Calculations on arsenic-site silicon (next to 4 Ga) in InGa₂P₂As [Pmm2] (1 in 4) with r²SCAN yield a unit cell dimension a of 3.955 Å, a b-axis lattice constant of 3.998 Å, a cell length c of 17.26 Å, an average distance from the impurity site to the 4 nearest atoms of 2.408 Å and an atomic volume change ΔΩ/Ω0 of -0.285 %. Calculations on the (0001) surface of Ta2W [P-3m1] (8.5 Å film) with r2SCAN+SOC yield a WF of 3.82 eV. With WC, we obtain for MgPd₆Zn₅ [Cmmm] a near-Fermi-level density of states (DOS, window half-width ≈ 0.4 eV) of 0.258 states/eV per atom. Calculations on a neutral sulfur vacancy in CuSn₂S₄ [Fd-3m] (28-atom cell) with r²SCAN (remark: doubtful: the result may have an error that comes from the set-up or the analysis) yield a mean outward displacement of first-shell atoms from the defect site of 0.496 Å. With GGA-PBEsol, we obtain for Mg₇ZnSeTe₇ [Pmm2] an aggregate compressional wave velocity VP of 3.764 km s⁻¹, a vt (polycrystal) of 1.817 km s⁻¹ and a Debye characteristic temperature from elastic data of 192.2 K. Calculations on a (001) thin film of Hf₂Zn₃ (about 8 Å thick) with r²SCAN yield a WF of 4.39 eV. With LDA, we obtain for a neutral cobalt vacancy in TiCoSi [P4/nmm] (24-atom cell, from the pure elements) (remark: doubtful: it includes the strain energy of another functional's geometry) a ΔEf of 2.47 eV. Calculations on hafnium-site titanium (6-fold site) in Hf₂TaS₅Te [P3m1] (1 in 8) with r2SCAN+D3(BJ) yield a unit cell dimension a of 3.561 Å, a cell length c of 18.18 Å, an average distance from the impurity site to the 6 nearest atoms of 2.453 Å and an atomic volume change ΔΩ/Ω0 of -1.263 %. Calculations on RbIrTe₂ [R-3m] with r²SCAN yield a unit cell dimension a of 4.135 Å and a cell length c of 23.92 Å. Calculations on a (001) thin film of Sc₆Ag₅Sn (about 7 Å thick ({110} on the underlying cubic axes), with Mg for the outermost Ag) with WC yield a near-Fermi-level density of states (DOS, window half-width ≈ 0.2 eV) of 1.463 states/eV per atom. With TM, we obtain for Ba₂MgS₂I₂ (100) [I4/mmm] (12.4 Å film) an ionization energy of 4.41 eV. Calculations on scheelite-type CaWO₄ with DD-RSH-CAM yield a calculated largest eigenvalue gap in the neighborhood of the Fermi level of 7.589 eV and a calculated energy of the lowest unoccupied state relative to the highest occupied state of 7.589 eV. Calculations on silicon-site iridium in chalcopyrite-type ZnSiP₂ (1 in 10) with TASK yield a net spin magnetic moment per cell of 0.995 Bohr magnetons and a maximum local spin moment of 0.399 Bohr magnetons. With HISS, we obtain for indium-site germanium in D022 Pd₃In (1 in 8) a near-Fermi-level density of states (DOS, window half-width ≈ 0.4 eV) of 0.249 states/eV per atom. Calculations on HfVS₂Se₂ [Cm] with r2SCAN+D3(BJ) yield an average volume per atom of 21.5 Å3/atom. With HSE06, we obtain for a freestanding sheet of Sn₄SSe₇ (remark: doubtful) a conduction band minimum below the vacuum level of 4.98 eV.